{"formula": "In2AsBi", "sg": "No. 99", "case": "free-standing 2D crystal, 3 monolayers", "xc": "PBEsol+D3", "remark": "doubtful", "E_vac − E_F [eV]": 4.24}
{"formula": "Ni2CuSn (100)", "sg": "No. 40", "case": "6.5 Å slab", "xc": "DFT (PBE)", "E_vac − E_F [eV]": 4.62}
{"formula": "TaMoS4", "sg": "No. 6", "case": "free-standing 2D crystal, layer number N = 1", "xc": "PBE+D3(BJ)", "E_vac − E_F [eV]": 5.92}
{"formula": "Co2NiSi6 (11-20)", "sg": "No. 164", "case": "7.5 Å slab", "xc": "rev-vdW-DF2", "E_vac − E_F [eV]": 5.19}
{"formula": "CaF2-type CoSi2 (111)", "case": "12.3 Å slab", "xc": "PW91", "E_vac − E_F [eV]": 5.05, "lab value": "CoSi2 (Fm-3m): work function = 4.4 eV (approximate mid-value of reported values)"}
{"formula": "Ta2NbC3 (001)", "sg": "No. 71", "case": "14.3 Å slab", "xc": "RPBE", "E_vac − E_F [eV]": 3.70}
{"formula": "Pd", "case": "(10-10) film, about 14 Å thick", "xc": "PW91", "E_vac − E_F [eV]": 5.25}
{"formula": "In2Sn (010)", "sg": "No. 12", "case": "8.4 Å slab", "xc": "DFT (PBEsol)", "E_vac − E_F [eV]": 3.97}
{"formula": "ZnIn2S4", "sg": "No. 186", "case": "free-standing 2D crystal, layer number N = 1", "xc": "PBE+D3(BJ)", "remark": "doubtful", "E_vac − E_F [eV]": 6.49}
{"formula": "Ti2HfCN2 (010)", "sg": "No. 44", "case": "8.7 Å slab", "xc": "optB86b-vdW", "E_vac − E_F [eV]": 3.20}
{"formula": "IrCu (110)", "sg": "No. 123", "case": "15.0 Å slab", "xc": "DFT (PBE)", "E_vac − E_F [eV]": 5.21}
{"formula": "Co2Ni (0001)", "sg": "No. 164", "case": "6.0 Å slab", "xc": "vdW-DF2", "E_vac − E_F [eV]": 5.08}
{"formula": "HfPtSe2Te2", "sg": "No. 6", "case": "free-standing 2D crystal, 2 monolayers", "xc": "DFT (r2SCAN)", "remark": "doubtful", "E_vac − E_F [eV]": 4.40}
{"formula": "Co", "case": "thin film exposing the (0001) face, thickness ~8 Å, Pd replacing the outermost Co atoms", "xc": "DFT (r2SCAN)", "E_vac − E_F [eV]": 4.75}
{"formula": "epsilon-Ti2N (100)", "case": "9.9 Å slab", "xc": "DFT (PBE)", "E_vac − E_F [eV]": 3.29}
{"formula": "Bi", "case": "thin film exposing the (11-20) face, thickness ~9 Å, Sb replacing the outermost Bi atoms", "xc": "DFT (PBEsol)", "E_vac − E_F [eV]": 4.48}
{"formula": "CaBe2Ge2", "sg": "P4/nmm", "case": "(100) surface, 4.0 Å film", "xc": "DFT-LDA", "E_vac − E_F [eV]": 3.87}
{"formula": "hcp Zn", "sg": "P63/mmc", "case": "(0001) surface, 21.6 Å film", "xc": "DFT (PBE)", "E_vac − E_F [eV]": 4.13, "lab value": "work function = 4.26 eV ((0001) face, photoelectric)"}
{"formula": "BiSbSeTe2", "case": "neutral Se-on-Sb antisite in a sheet, 20-atom cell", "xc": "DFT (PBEsol)", "remark": "doubtful", "E_vac − E_F [eV]": 5.03}
{"formula": "RhCuAl4 (100)", "sg": "No. 97", "case": "6.0 Å slab", "xc": "DFT (PBE)", "E_vac − E_F [eV]": 4.43}
{"formula": "HfVO4", "case": "(010) film, about 13 Å thick ({110} on the underlying tetragonal axes), with Se for the outermost O", "xc": "DFT (PBEsol)", "E_vac − E_F [eV]": 5.21}
{"formula": "PdSe", "sg": "P63/mmc", "case": "(11-20) surface, 7.6 Å film", "xc": "BLYP", "E_vac − E_F [eV]": 4.85}
{"formula": "HfTaNbC3 (010)", "sg": "No. 44", "case": "6.7 Å slab", "xc": "DFT (PBE)", "E_vac − E_F [eV]": 3.50}
{"formula": "Sb4As3Br3", "sg": "No. 12", "case": "free-standing 2D crystal, layer number N = 1", "xc": "DFT-LDA", "E_vac − E_F [eV]": 4.95}